DFT results

the study of adsorption in HSE06+D4 (starting from r2SCAN's structures) gives the (0001) surface of trigonal Ni₂OsTe₆ (No. 162) an adsorption energy of H by HSE06+D4 of -0.44 eV, an adsorption energy of S by HSE06+D4 of 0.38 eV and an adsorption energy of H less that of S by HSE06+D4 of -0.82 eV.
r2SCAN+rVV10, against HSE06's band edges gives Hᵢ in rhombohedral As₂S₄Sn₃Te₂ (No. 166) a formation energy of interstitial H⁺ at the valence-band top of 1.40 eV.
r2SCAN meta-GGA gives hexagonal Ge₆MnNi₆ (No. 191) a density of 8.30 g/cm³, an energy above competing phases of 69 meV/atom, a cohesive energy of 4.40 eV/atom and a states at Fermi level of 0.29 per eV per atom.
r2SCAN meta-GGA gives orthorhombic Mo₃OsTi₂V (No. 62) a shear modulus of 82 GPa and a Young's modulus of 221 GPa.
the study of adsorption in BEEF-vdW (on RPBE's structures) predicts that the (301) surface of tetragonal CoPt₈ (No. 139) has a spread of the adsorption energy of O over BEEF-vdW's ensemble of 0.23 eV, a spread of the adsorption energy of CO over BEEF-vdW's ensemble of 0.16 eV and a spread of the adsorption energy of O less that of CO over BEEF-vdW's ensemble of 0.31 eV.
r2SCAN+rVV10 predicts that Y8O7(O2)5 (P-1) has a bulk modulus of 158 GPa.
HSE06 hybrid DFT gives Y20Zr9N32 (R32) an energy of formation of -1.75 eV per atom.
DD-RSH-CAM predicts that rhombohedral NaNdS₂ (No. 166) (remark: 4f levels left out) has a theoretical excess of the least direct gap over the band gap by DD-RSH-CAM of 0.69 eV.
r2SCAN meta-GGA gives the (110) surface of Co8Si (I4/mmm) a surface energy of 2.15 J/m².
r2SCAN meta-GGA predicts that the (001) surface of CaCu2TiO4 (P2/c) has an ionization potential of 4.36 eV.
r2SCAN meta-GGA predicts that tetragonal AsBeFe₄Sb (No. 127) has a density of 7.52 g/cm³, an energy above competing phases of 54 meV/atom, a cohesive energy of 4.01 eV/atom and a states at Fermi level of 0.54 per eV per atom.
G0W0 from r2SCAN gives BeSiN2 (P41212) a theoretical least direct gap by G0W0 with spin-orbit coupling of 7.56 eV and a theoretical excess of the least direct gap over the band gap by G0W0 with spin-orbit coupling of 0.24 eV.
r2SCAN meta-GGA predicts that Cuᵢ in monoclinic Cr₂O₁₂SiZr₂ (No. 15) has a binding energy of one added Cu atom of -0.17 eV, a volume that one added Cu atom takes up of -18.1 Å³ and a change of the cell's net moment with one Cu atom added of 1 μB.
r2SCAN+rVV10 predicts that Na13Ta3W2Se20 (Cc) has a net moment of 0.00 μB per atom.
r2SCAN meta-GGA gives monoclinic N₁₂Ti₈W₃ (No. 12) an energy of formation of -1.48 eV per atom.
r2SCAN meta-GGA gives tetragonal Al₅MnSiTa (No. 123) an energy of formation of -0.21 eV per atom.